Crystal	Symmetry	System	Theory	Remark	Result	experimental value
hexagonal AsBa2SnZn2	P-6m2, No. 187	-	AM05	-	density of states within about 0.2 eV of the Fermi energy 0.745 states/eV per atom	-
trigonal Ga4N3Sb	P3m1, No. 156	-	BEEF-vdW	-	density of states within about 0.2 eV of the Fermi energy 0.137 states/eV per atom	-
1T-PdSe2	P-3m1	at 2 GPa	DFT-LDA	-	density of states within about 0.2 eV of the Fermi energy 0.414 states/eV per atom; Fermi-surface average of vF 5.797 10⁵ m/s	-
cubic InNi4Y	F-43m, No. 216	-	r²SCAN+rVV10	-	density of states within about 0.2 eV of the Fermi energy 0.672 states/eV per atom	-
trigonal LaNSc2Se2	P-3m1, No. 164	-	HSE06 hybrid DFT	-	density of states within about 0.2 eV of the Fermi energy 0.308 states/eV per atom; Voigt–Reuss–Hill shear modulus 56.28 GPa; Young's modulus (Voigt–Reuss–Hill average) 143.0 GPa; c11 157.1 GPa; c12 75.72 GPa; c13 70.11 GPa	-
hexagonal InYZr	P6_3/mmc, No. 194	-	r2SCAN meta-GGA	-	density of states within about 0.2 eV of the Fermi energy 1.399 states/eV per atom; orientationally averaged unscreened plasma frequency 3.462 eV; free-carrier plasma energy in the ab plane 2.432 eV; ħω_p,c 4.912 eV; orientationally averaged ρλ figure of merit 12.59 10⁻¹⁶ Ω m²; in-plane ρλ product 22.27 10⁻¹⁶ Ω m²	-
L12 CoNi3	Pm-3m, No. 221	+2.4% biaxial strain parallel to (001), zero out-of-plane strain	HSE06 hybrid DFT	doubtful: the cells may be in different spin or electronic states, so their differences needn't come from the stated change	density of states within about 0.2 eV of the Fermi energy 0.315 states/eV per atom; spin polarisation of the electronic states near the Fermi level -39.31 %; maximum local spin moment 2.351 μ_B; energy difference ΔE with respect to the unstrained lattice 60.93 meV atom⁻¹; mean in-plane stress σ∥ (positive = tensile) 4.642 GPa	unstrained CoNi3 (Fm-3m): ordered moment 1.9 μB (for Co, neutron diffraction)
cubic AlY2Zn	Fm-3m, No. 225	-	SCAN	-	density of states within about 0.2 eV of the Fermi energy 0.561 states/eV per atom; Fermi-surface average of vF 4.253 10⁵ m/s	-